In2S3, Br substituting for S (site 3 of 3) in a sheet, 1 in 12
functional: r2SCAN+D4
remark: doubtful
net spin moment of the cell: 0.332 μB
largest spin moment on one atom: 0.070 μB

2H-AlCuO2 (P63/mmc), cadmium substituting for copper (Cd_Cu), 1 in 8
functional: PBEsol+U+D3
net spin moment of the cell: 0.938 μB
largest spin moment on one atom: 0.248 μB

VSrP2O8 (C2/m), selenium substituting for oxygen (Se_O) (site 2 of 3), 1 in 24
functional: DFT (PBEsol)
net spin moment of the cell: 3 μB
largest spin moment on one atom: 0.870 μB

As4Se3 (R-3m), silicon substituting for arsenic (Si_As) (3-fold site), 1 in 28
functional: r2SCAN+D3(BJ)
remark: doubtful: the moment doesn't fit the electron count, so bands are partly filled on this k-mesh
net spin moment of the cell: 0.557 μB
largest spin moment on one atom: 0.056 μB